compound; symmetry; case; functional; remark; surface energy σ [J/m2]; measured
Co(111) surface; Fm-3m, cubic; 8.1 Å film; DFT (PBE); -; 2.07; Co (Fm-3m): mean surface energy = 2.282 J/m² (high temperature, near melting point)
Al3NiPt(11-20) surface; P3m1, trigonal; 4.1 Å film; DFT (PBEsol); -; 1.72; -
AlInMgO4(11-20) surface; R3m, rhombohedral; 8.3 Å film; optB86b-vdW; doubtful: it includes the strain energy of another functional's geometry; 1.45; -
TiTe2; Fd-3m; (001) surface, 10.8 Å film; PET-OMat-S (machine-learned potential); -; 0.29; -
L12-ordered CuAu3(111) surface; -; 6.9 Å film; EAM (force field); -; 1.26; -
MgZnSSe; P3m1; (11-20) surface, 4.0 Å film; DFT-LDA; doubtful: it includes the strain energy of another functional's geometry; 0.42; -
CuZn3; P63/mmc; (0001) surface, 4.3 Å film; PET-OMAD-S (machine-learned potential); -; 1.04; -
Al2InN2As(11-20) surface; P3m1, trigonal; 3.5 Å film; SevenNet-l3i5 (machine-learned potential); -; 0.44; -